[r2SCAN] C on Si's site near the interface of SiO2 on the polar faces of 4H-SiC (model 3), 3.2 Å into the 4H-SiC from interface 1, the Si face, (0001), of 4H-SiC against SiO2, at a site bonded to 4 C (remark: one site in one model; shallow levels aren't counted): favoured charge state with the Fermi energy at the 4H-SiC VBM = 0.00 e, stable charge state for EF at the 4H-SiC conduction band minimum = -1 e